DFT results

With PBEsol on r²SCAN geometries, we obtain for 1/2[1-10](110) slip in TiN (titanium nitride) (Fm-3m) (under 3% tensile strain along the plane's normal, counting the work against that constant stress) (remark: not checked against measurements) an unstable SFE with out-of-plane relaxation only of 1001 mJ/m².
With r2SCAN meta-GGA, we obtain for an O atom (bonded to 2 In, 1 Ga and 1 Zn; 2.89 Å from the defect) at an O vacancy holding one H (charge -1; as H on metal; the missing O was bonded to 3 In and 1 Zn; nearest metals Zn at 1.9 Å, In at 2.2 Å, In at 2.2 Å, In at 2.8 Å and Zn at 3.5 Å) in amorphous oxide with a metal composition of In:Ga:Zn = 2:1:1 (remark: such values missed their lab check; a learned potential made the glass; it may ionize in a larger cell; metals trap two of the electrons, and in HSE06 such forms are almost never as stable as charge +1) a C_Q (e²qQ/h) of ¹⁷O of -2.18 MHz and an asymmetry parameter η of the electric field gradient tensor of 0.53.
Calculations on a B–H defect pair (B_Mg–H_i) in rock-salt MgO (charge 0) with r2SCAN meta-GGA yield a mean QTAIM charge q(O) of 3 atoms 1.8 Å from the centre of the defect of -1.66 e, a mean QTAIM charge q(O) of 3 atoms 2.4 Å from the centre of the defect of -1.63 e, a mean QTAIM charge q(Mg) of 5 atoms 2.9 Å from the centre of the defect of 1.66 e, a mean QTAIM charge q(Mg) of 3 atoms 3.0 Å from the centre of the defect of 1.67 e and a mean QTAIM charge q(Mg) of 2 atoms 4.4 Å from the centre of the defect of 1.66 e.
With HSE06 hybrid DFT, we obtain for C on Al's site next to N on O's site in α-Al2O3 (R-3c) (charge -1, spin 1/2, about C1 symmetry, nucleus: O with 1 C at 1.44 Å and 3 Al at 1.95 to 2.12 Å, 1.44 Å from the atom with the most spin) (remark: this charge is never the stable one) a smallest-magnitude principal value of the ¹⁷O hyperfine tensor of -3.36 MHz, a ¹⁷O principal hyperfine coupling constant (middle by magnitude) of -6.27 MHz, a ¹⁷O principal hyperfine coupling constant (largest in magnitude) of -35.8 MHz and a core-polarisation term of the isotropic ¹⁷O HFCC of 5.57 MHz.
Calculations on (Ca, Hf)-codoped w-AlN with Ca on 12.5% and Hf on 12.5% of cation sites (stress-free, one quasi-random Al36Ca6Hf6N48 cell) with r²SCAN+rVV10 yield an average Born effective charge of N perpendicular to the c axis of -2.66 e and a Z*_33(N), mean, with axis 3 along c of -2.81 e.
With HSE06 hybrid DFT, we obtain for a carbon divacancy (V_C–V_C) in 4H-SiC (on the quasi-cubic site of C and the quasi-cubic site of C, net spin 0 μB at charge 0 and 1 μB at charge -1) (remark: such barriers missed their lab check, and real ones can be far lower) a Marcus barrier for electron capture in charge state 0 of 0.05 eV and a nonradiative hole capture barrier in the Marcus approximation, charge state -1 before capture of 2.07 eV.
Calculations on an O atom (bonded to 2 In and 1 Zn; 3.87 Å from the defect) at an O vacancy (charge 0; the missing O was bonded to 3 In; nearest metals In at 1.8 Å, In at 2.3 Å, In at 2.3 Å, Ga at 3.6 Å and Zn at 3.6 Å) in reduced-density amorphous InGaZnO4 (ρ = 5.53 g cm⁻³) with r2SCAN meta-GGA (remark: not checked against measurements; a learned potential made the glass; with the core hole its sign may differ) yield an initial-state O 1s core-level shift (CLS) from the mean O binding energy in the defect-free film of -0.75 eV and an initial-state O 1s core-level binding energy shift relative to the same atom in the defect-free structure of -0.34 eV.
With a collision-limit estimate on r²SCAN-D4//PBE0-D3(BJ), we obtain for the gas-phase reaction SiH3(OEt) → SiH2(OEt) + H (remark: not checked against measurements) a log₁₀ of the upper-bound high-pressure-limit rate coefficient in s⁻¹ at 200 °C of -23.4, a log₁₀ of the upper-bound high-pressure-limit rate coefficient in s⁻¹ at 300 °C of -16.3 and a log₁₀ of the upper-bound high-pressure-limit rate coefficient in s⁻¹ at 400 °C of -11.4.
Calculations on an O atom (neighbours Ga at 1.85 Å (which has 3 O), Zn at 2.01 Å (4 O), In at 2.05 Å (4 O); 2.82 Å from the defect) at an O vacancy holding one H (charge 0; as H on metal; the missing O was bonded to 2 Ga and 1 Zn; nearest metals Ga at 1.7 Å, Zn at 2.0 Å, Ga at 2.8 Å, Ga at 3.3 Å and Ga at 3.3 Å) in amorphous In-Ga-Zn oxide (In:Ga:Zn = 1:3:2) with LAK on r²SCAN geometries (remark: not checked against measurements; a learned potential made the glass; it may ionize in a larger cell; this form is never the stable one in HSE06) yield a contact hyperfine parameter for O-17 of -72.0 MHz, a smallest-magnitude principal value of the ¹⁷O hyperfine tensor of -52.0 MHz, an intermediate-magnitude ¹⁷O A-tensor principal component of -52.0 MHz and a principal ¹⁷O hyperfine coupling constant of largest magnitude of -112 MHz.
With rev-vdW-DF2//r²SCAN+rVV10, we obtain for C2H6 adsorbed on the α-cristobalite SiO2 (101) surface with 2.4 OSiMe3 nm⁻² and 2.4 OH nm⁻² (coverage 0.61 per nm², intact) (remark: not checked against measurements; one of several forms of this termination) an adsorption energy E_ads (negative = exothermic) of -0.28 eV.
Calculations on Ti(CH3CH(CH2)CH3)(N(CH3)2)2Cl adsorbed on Al-terminated γ-TiAl(110) with rev-vdW-DF2 yield a r_max(C–C), adsorbate-internal bonds of 1.55 Å, a maximum Ti-N bond length within the adsorbate of 2.39 Å, a C–N bond length in the adsorbate of 1.48 Å and a Ti–Cl bond length in the adsorbate of 2.42 Å.
Calculations on the gas-phase reaction of Ni(dmap)2 with atomic hydrogen to give Ni(CH3N(CH3)CH2C(CH3)O)(dmap) and H2 (dmap: 1-dimethylamino-2-propoxide) with ωB97M-V//ωB97X-D3(BJ) (remark: this method missed its lab check on activation energies) yield a Δ‡H at 298 K (doublet PES, referenced to separated reactants) of 2.5 kJ/mol.
With HSE06 on r²SCAN geometries, we obtain for an In atom (bonded to 6 O at 2.12 to 2.37 Å) in In2O3 in the amorphous phase (defect-free, quenched sample 1) (remark: such values missed their lab check, which had only other elements; a learned potential made the glass) a ¹¹⁵In nuclear quadrupole coupling constant (C_Q) of -166 MHz.
Calculations on MgCu4Sn intermetallic (F-43m) (r2SCAN structure) with LAK + Boltzmann transport with a constant mean free path (remark: not checked against measurements) yield a transverse orbital magnetoresistance Δρ/ρ at Bλ = 100 T nm (averaged over three axes) of 1.2 %, a transverse orbital magnetoresistance Δρ/ρ at Bλ = 1000 T nm (averaged over three axes) of 60 %, a three-axis-averaged longitudinal orbital magnetoresistance at Bλ = 100 T·nm of 0.38 % and a three-axis-averaged longitudinal orbital magnetoresistance at Bλ = 1000 T·nm of 10 %.
Calculations on anatase TiO2 co-doped with 2 In and 1 Mo on Ti sites per 8 formula units (lowest arrangement found, stress-free, space group P1, the ideal anatase cell's axes a ≤ b) with PBEsol on r²SCAN+rVV10 geometries (remark: not checked against measurements) yield an average molybdenum Born charge along a of 6.10 e, a site-averaged b-axis Born effective charge of molybdenum of 6.40 e, an average c-axis Born charge of molybdenum of 6.68 e, an average oxygen Born charge along a of -2.77 e, a site-averaged b-axis Born effective charge of oxygen of -2.86 e and an average c-axis Born charge of oxygen of -2.50 e.
With r2SCAN meta-GGA, we obtain for an Au–H defect pair (Au_Si–H_i) in diamond cubic Si (charge -2, C3v symmetry) a H-Au bond distance at the defect in the 64-site cell with one k-point of 1.617 Å and a net integrated spin magnetization of 0 μ_B.
With r²SCAN+rVV10, we obtain for the ligand transfer F* + In(CH3)3 → CH3* + InF(CH3)2, which hands CH3 to a top Zn atom (originally bonded to 4 F and 1 O) on fluorinated wz-ZnO(10-10), 11.9 F nm⁻² (1.34 nm² cell) (remark: this method missed its lab check on barriers; a higher saddle may lie on the way; the barrier may be largely the molecule's release from another site; the surface is metastable, as it has a lower form) a reaction barrier with respect to the adsorbed reactant of 0.34 eV, an E_TS relative to the separated reactants of -0.70 eV, an E_a,rev (from the adsorbed products) of 0.72 eV and a largest cumulative energy rise from any state to a later one on the reaction and desorption pathway of 1.67 eV.
Calculations on a free-standing (010) film of 8 cation layers cut from polar orthorhombic (Pca21) HfO2 (polar axis c, bare) with r²SCAN+rVV10 (remark: not checked against measurements) yield an effective coordination number in cation layer 1 from the surface, averaged over both faces of 5.4, an effective coordination number in cation layer 2 from the surface, averaged over both faces of 6.8, an effective coordination number in cation layer 3 from the surface, averaged over both faces of 6.9 and an effective coordination number in cation layer 4 from the surface, averaged over both faces of 6.8.
Calculations on the reaction Hf(NMe2)4 → Hf(NMe2)3* + NMe2* (Hf(NMe2)4 = tetrakis(dimethylamido)hafnium) at a full inhibitor layer of hexamethyldisilazane (bound by SiMe3(NHSiMe3) → Si2C6H18N* + ½ H2; 1.9 per nm²) on bare Ru(0001) (1.57 nm² cell, gas at 10 Pa) with transition-state theory on r²SCAN+rVV10 (remark: not checked against measurements; an unconfirmed saddle; the inhibitors move aside, over an unknown barrier; the product can fall back, so it assumes a further step that takes 1 s; with estimated vibrations) yield a log10 of the net rate per site in s⁻¹ at 150 °C, for this reaction in the absence of competing ones of -18.9, a log10 of the net rate per site in s⁻¹ at 250 °C, for this reaction in the absence of competing ones of -19.1 and a log10 of the net rate per site in s⁻¹ at 350 °C, for this reaction in the absence of competing ones of -19.2.
With ωB97M-V//ωB97X-D3(BJ), we obtain for gaseous TiF2 (name: titanium difluoride) a GS spin multiplicity of 3.
Calculations on the krypton–lutetium neutral-atom pair in isolation (lowest electronic state found, relative to the separate atoms) with scalar-relativistic MP2 (remark: not checked against measurements) yield an interaction energy at a separation of 0.6 Å of 1592.7 eV, an interaction energy at a separation of 0.7 Å of 887.1 eV, an interaction energy at a separation of 0.8 Å of 530.1 eV, an interaction energy at a separation of 0.9 Å of 331.6 eV, an interaction energy at a separation of 1 Å of 212.4 eV and an interaction energy at a separation of 1.1 Å of 139.4 eV.
Calculations on the asymmetric 40.5° grain boundary (5 -14 3)/(-5 -13 6) (Σ23) in fcc Ir with r2SCAN meta-GGA (remark: not checked against measurements) yield an interfacial energy of the grain boundary of 1.99 J/m².
Calculations on a single Ru atom adsorbed on Ag(110) with r²SCAN+rVV10 (remark: this method missed its lab check on metal adatoms; the adatom is metastable, as it's lower once it enters or rearranges the surface) yield an adsorption energy relative to the free atom (negative = bound) of -3.567 eV.
Calculations on a single Mo adatom on one layer of pseudomorphic Au on W(110) with DFT (PBEsol) (remark: not checked against measurements; the added element's arrangement is assumed) yield an adatom migration barrier for hopping in the most favorable direction of 0.434 eV and a barrier for replacement of a surface-layer atom by the adatom (exchange process) of 0.616 eV.
Calculations on a Ge-on-N substitution in β-Si3N4 (on the N site with 3 Si neighbours at a mean 1.74 Å, net spin 0 μB at charge +3 and 1 μB at charge +2, in a metastable form at charge +2) with DD-r²SCAN (remark: it has rearranged away from the named sites; one charge is never the lowest (negative U)) yield an E(3+/2+) - E_VBM of 1.47 eV and an E_CBM - E(3+/2+) of 5.49 eV.
Calculations on the gas-phase oxidative addition of HI to RhCl(CO)2 to form RhHClI(CO)2 with ωB97X-D3(BJ) yield a Hirshfeld charge of Rh in the first reactant of 0.27 e, a r(I-H) for the reacting bond of reactant 2 of 1.61 Å, an I–H Mayer bond order in the second reactant (reacting bond) of 0.99 and an I Hirshfeld charge (reactant 2) of -0.06 e.
Calculations on MoOCl3(a) + Si(CH3)3(a) → MoOCl2(a) + SiCl(CH3)3(a) on a Mo(110) surface with RPBE//rev-vdW-DF2 (remark: only an estimate, as no saddle converged) yield an activation energy relative to the separately adsorbed reactants of 2.13 eV.
With scalar-relativistic Hartree-Fock, we obtain for the neon–calcium neutral-atom pair in isolation (lowest electronic state found, relative to the separate atoms) (remark: not checked against measurements) an interaction energy at a separation of 0.125 Å of 10104.1 eV, an interaction energy at a separation of 0.15 Å of 7406.4 eV, an interaction energy at a separation of 0.2 Å of 4301.4 eV, an interaction energy at a separation of 0.25 Å of 2695.3 eV, an interaction energy at a separation of 0.3 Å of 1806.2 eV and an interaction energy at a separation of 0.35 Å of 1281.8 eV.
Calculations on the aqueous conversion of [VO2(H3PO4)(H2O)3]⁺ (distorted octahedral, singlet, ligand bound by 1 phosphoryl O, protonated at phosphoryl O ×3) to [VO(H2PO4)(OH)(H2O)3]⁺ (octahedral, singlet, ligand bound by 1 phosphoryl O, protonated at phosphoryl O ×2) (balanced by liquid water; ligand, in any protonation state: phosphate) with r²SCAN-D4/SMD//B3LYP-D4 with no outer waters (remark: not checked against measurements) yield a standard Gibbs free energy change at 25 °C of -0.2 kJ/mol.
With r²SCAN with semicore states, we obtain for an O atom (bonded to 3 Ga at 1.85 to 1.91 Å) (the lower in coupling of 2 such) in amorphous Ga2O3 (defect-free, quenched sample 1) (remark: such values missed their lab check; a learned potential made the glass) a C_Q (e²qQ/h) of ¹⁷O of 5.35 MHz.
Calculations on tetragonal (P42/nmc) Hf0.5Zr0.5O2 with Y on 9.38% of the cation sites and P on 9.38% of the cation sites (stress-free, one quasi-random Hf13Zr13Y3P3O64 cell) with HSE06 hybrid DFT (remark: the same calculation in r2SCAN+rVV10 missed its lab check; the tetragonal cell is distorted, and is tetragonal only on average) yield an ε_r^S (static, mean) of 36.1, a lowest principal low-frequency permittivity at constant strain, electronic plus ionic of 25.4, an intermediate principal value of the clamped static dielectric tensor of 30.0 and a largest principal static ε_r at constant strain of 52.9.
With ωB97M(2)//PBE0-D3(BJ), we obtain for the gas-phase reaction Cu(hfac)2 → Cu(hfac) + hfac (hfac: hexafluoroacetylacetonate) (remark: not checked against measurements) a ΔH_r(T = 298 K) of 288.2 kJ/mol.